Computed values

## V_O–F complex near the a-SiO2/a-InGaZnO4 interface, model 2, in the amorphous InGaZnO4, 1.2 Å away from interface 1
hybrid DFT (HSE06) results
remark: one site in one model; the defect moves or rebonds away from this site; a nearby site is lower; a lower structure may be missing; not checked against measurements
binding energy with respect to atomic F (positive = exothermic binding) at EF = EV of amorphous InGaZnO4: 2.25 eV
detachment energy of fluorine as a free atom when the Fermi level lies at midgap of amorphous InGaZnO4: 3.56 eV
dissociation energy for release of a free F atom, EF = E_CBM of a-InGaZnO4: 4.87 eV

## an O vacancy with added F near the interface of amorphous Al2O3 on amorphous InGaZnO4, 1.5 Å into the amorphous InGaZnO4 from interface 1
HISS results
remark: one site in one model; a nearby site is lower; a lower state of another sort isn't counted; a lower structure may be missing; not checked against measurements
binding energy with respect to atomic F (positive = exothermic binding) at EF = EV of amorphous InGaZnO4: 2.74 eV
detachment energy of fluorine as a free atom when the Fermi level lies at midgap of amorphous InGaZnO4: 4.51 eV